{"compound": "defect chalcopyrite In2Te4Zn", "method": "G0W0@r²SCAN", "calculated QP gap at the G0W0 level [eV]": 1.93, "experimental value": "band gap = 1.4 eV (indirect, photoconductivity)"}
{"compound": "(110)-oriented As2FeO4 surface", "space_group": "P42/mbc, no. 135", "method": "r²SCAN+U+rVV10", "ionization energy [eV]": 5.83}
{"compound": "AlHO4Te", "space_group": "P21/m, no. 11", "method": "r²SCAN+D4", "magnetic moment [μ_B/atom]": 0.00}
{"compound": "GeHfRu2", "space_group": "Fm-3m, no. 225", "method": "r2SCAN meta-GGA", "shear modulus G [GPa]": 113, "E [GPa]": 291}